DFT results

Zr(NMe2)4 adsorbed on hydroxylated rutile SnO2(110), with 4.7 terminal OH and 4.7 bridging OH per nm², coverage 0.78 per nm², reacted: ZrC8H26N4 (with H2 from the surface, on O); HSE06-D3//r2SCAN+rVV10 (remark: not checked against measurements; depends on the slab's thickness; other products may be lower); reactive adsorption energy from the gas (negative if exothermic): -3.46 eV
Si(nPr)(OMe)3 adsorbed on bare Mo(110), coverage 0.65 per nm², reacted: split into SiC5H13O2 (on Mo) and CH3O (on Mo), 1 Si-O bond opened; rev-vdW-DF2 (remark: the same calculation in r2SCAN+rVV10 missed its lab check; other products may be lower); reactive adsorption energy from the gas (negative if exothermic): -2.17 eV
AlHMe2 adsorbed on bare W(110), coverage 0.88 per nm², reacted: split into AlCH4 (on W) and CH3 (on W), 1 Al-C bond opened; r2SCAN+rVV10 (remark: this method missed its lab check; counts from the monomer, though the vapour can be largely dimers; other products may be lower); reactive adsorption energy from the gas (negative if exothermic): -3.92 eV
Sn(NMe2)4 adsorbed on bare Ge(100), with buckled dimers (p(2×2)), coverage 0.78 per nm², reacted: split into SnC6H18N3 (on Ge) and C2H6N (on Ge), 1 Sn-N bond opened; rev-vdW-DF2//r2SCAN+rVV10 (remark: the same calculation in r2SCAN+rVV10 missed its lab check; other products may be lower); reactive adsorption energy from the gas (negative if exothermic): -3.87 eV
clean p(2×2) Si(100) with tilted (buckled) surface dimers and adsorbed SiBr4, coverage 0.85 per nm², reacted: split into SiBr3 (on Si) and Br (on Si), 1 Br-Si bond opened; rev-vdW-DF2//r2SCAN+rVV10 (remark: the same calculation in r2SCAN+rVV10 missed its lab check; other products may be lower); reactive adsorption energy from the gas (negative if exothermic): -2.73 eV
BCl3 adsorbed on an amorphous Al2O3 surface carrying 7.2 F per nm², coverage 0.90 per nm², reacted: split into BCl2 (on O) and Cl (on Al), 1 B-Cl bond opened; RPBE-D3//r2SCAN+rVV10 (remark: not checked against measurements; one small patch, and a learned potential made the glass; the surface is metastable, as it has a lower form; other products may be lower); reactive adsorption energy from the gas (negative if exothermic): -1.82 eV
RuCpEt(CO)2 adsorbed on bare θ-TaN(0001), ending in Ta, coverage 1.12 per nm², reacted: split into RuC7H5O2 (on Ta) and C2H5 (on Ta), 1 Ru-C bond opened; rev-vdW-DF2 (remark: the same calculation in r2SCAN+rVV10 missed its lab check; the surface is metastable, as it has a lower form; other products may be lower); reactive adsorption energy from the gas (negative if exothermic): -7.56 eV
adsorption system of HF on hydroxylated HfO2(001) (monoclinic phase), 7.6 bridging OH nm^-2, coverage 0.95 per nm², reacted: split into F (on Hf) and H (on O), 1 F-H bond opened; r2SCAN+rVV10 (remark: not checked against measurements; other products may be lower); reactive adsorption energy from the gas (negative if exothermic): -1.67 eV
SF4/CoSi2(111), clean surface, Si-Co-Si trilayer termination, coverage 0.91 per nm², reacted: split into SF (on Co and Si) and 3 × F (on Si), 3 S-F bonds opened; r2SCAN+rVV10 (remark: not checked against measurements; other products may be lower); reactive adsorption energy from the gas (negative if exothermic): -7.48 eV
Si(nPr)Cl3 adsorbed on dried amorphous SiO2, with strained, exposed Si and 1.4 free OH per nm², coverage 0.69 per nm², reacted: split into SiC3H7Cl2 (on O) and Cl (on Si), 1 Si-Cl bond opened; rev-vdW-DF2//r2SCAN+rVV10 (remark: the same calculation in r2SCAN+rVV10 missed its lab check; one small patch, and a learned potential made the glass; the surface is metastable, as it has a lower form; other products may be lower); reactive adsorption energy from the gas (negative if exothermic): -2.95 eV
clean NiSi(010) with adsorbed WF6, face indexed in Pnma with b the shortest axis, coverage 0.89 per nm², reacted: split into WF5 (on Si) and F (on Si), 1 W-F bond opened; r2SCAN+rVV10 (remark: not checked against measurements; the thin slab distorts; the surface is metastable, as it has a lower form; other products may be lower); reactive adsorption energy from the gas (negative if exothermic): -2.31 eV
H2O2 on an initially clean (110) surface of NiAl, coverage 1.08 per nm², reacted: split into 2 × OH (on Al and Ni), 1 O-O bond opened; r2SCAN+rVV10 (remark: this method missed its lab check; other products may be lower); reactive adsorption energy from the gas (negative if exothermic): -5.37 eV
SiH(NMe2)3 adsorbed on Ru(0001), with a quarter layer of O in hcp hollows (2×2), coverage 0.99 per nm², reacted: split into SiC6H18N3 (on O) and H (on Ru), 1 Si-H bond opened; r2SCAN+rVV10 (remark: not checked against measurements; other products may be lower); reactive adsorption energy from the gas (negative if exothermic): -3.11 eV
SiH2I2(ads) on clean Ir(111), coverage 0.98 per nm², reacted: split into SiH (on Ir), H (on Ir) and 2 × I (on Ir), 1 Si-H and 2 I-Si bonds opened; r2SCAN+rVV10 (remark: this method missed its lab check; other products may be lower); reactive adsorption energy from the gas (negative if exothermic): -5.22 eV
RuCp2 adsorbed on bare Ni(111), coverage 1.20 per nm², reacted: split into RuC10H9 (on Ni) and H (on Ni), 1 C-H bond opened; vdW-DF2 (remark: the same calculation in r2SCAN+rVV10 missed its lab check; other products may be lower); reactive adsorption energy from the gas (negative if exothermic): -0.30 eV
HF on hydroxyl-covered wurtzite ZnO(0001), bridging OH density 5.6 nm⁻², coverage 0.92 per nm², reacted: split into F (on Zn) and H (on O), 1 F-H bond opened; ωB97M-V//r2SCAN+rVV10 (remark: not checked against measurements; the slab has an unscreened polarization field; other products may be lower); reactive adsorption energy from the gas (negative if exothermic): -1.60 eV
HfCl4 adsorption on GaAs(110) bearing Ga–OH and As–H terminations, one per top atom, coverage 0.74 per nm², reacted: split into HfCl3 (on O) and Cl (on Ga), 1 Hf-Cl bond opened; r2SCAN+rVV10 (remark: not checked against measurements; the surface is metastable, as it has a lower form; other products may be lower); reactive adsorption energy from the gas (negative if exothermic): -2.14 eV
SiMe3Cl adsorbed on amorphous InGaZnO4 with 6.9 OH per nm², coverage 0.86 per nm², reacted: split into SiC3H9 (on O) and Cl (on In), 1 Si-Cl bond opened; ωB97M-V//r2SCAN+rVV10 (remark: not checked against measurements; one small patch, and a learned potential made the glass; the surface is metastable, as it has a lower form; other products may be lower); reactive adsorption energy from the gas (negative if exothermic): -1.84 eV
AlMe3 adsorbed on bare bixbyite In2O3(111), coverage 0.56 per nm², reacted: split into AlCH3 (on O) and C2H6 (unbound), 2 Al-C bonds opened and 1 C-C bond formed; rev-vdW-DF2//r2SCAN+rVV10 (remark: not checked against measurements; electrons probably enter the slab's conduction band, so it's sensitive to the cell and method; counts from the monomer, though the vapour can be largely dimers; other products may be lower); reactive adsorption energy from the gas (negative if exothermic): -4.58 eV
Cl2 adsorbate on TiN(111) with a mixed O/O-H termination (2:1) that completely fills the next-layer N sites, coverage 1.08 per nm², reacted: split into 2 × Cl (on Ti), 1 Cl-Cl bond opened; rev-vdW-DF2 (remark: not checked against measurements; an idealized termination; other products may be lower); reactive adsorption energy from the gas (negative if exothermic): -3.43 eV
HBr on an initially clean (10-10) surface of GaN, coverage 1.01 per nm², reacted: split into Br (on Ga) and H (on N), 1 Br-H bond opened; rev-vdW-DF2//r2SCAN+rVV10 (remark: not checked against measurements; other products may be lower); reactive adsorption energy from the gas (negative if exothermic): -3.01 eV
hydroxylated β-Ga2O3(010) (5.8 terminal + 5.8 bridging OH per nm²) with adsorbed SiH2Cl2, coverage 0.73 per nm², reacted: split into SiH2Cl (on O) and Cl (on Ga), 1 Si-Cl bond opened; ωB97M-V//r2SCAN+rVV10 (remark: not checked against measurements; other products may be lower); reactive adsorption energy from the gas (negative if exothermic): -1.77 eV
SiH3(NMe2) adsorbed on bare β-Mo2N(001), coverage 0.69 per nm², reacted: split into SiC2H7N (on Mo) and 2 × H (on Mo), 2 Si-H bonds opened; rev-vdW-DF2 (remark: the same calculation in r2SCAN+rVV10 missed its lab check; the surface is metastable, as it has a lower form; other products may be lower); reactive adsorption energy from the gas (negative if exothermic): -3.25 eV
SiH3(NiPr2)(ads) on clean Ta(110), coverage 0.81 per nm², reacted: split into SiC6H14N (on Ta) and 3 × H (on Ta), 3 Si-H bonds opened; rev-vdW-DF2 (remark: the same calculation in r2SCAN+rVV10 missed its lab check; other products may be lower); reactive adsorption energy from the gas (negative if exothermic): -4.89 eV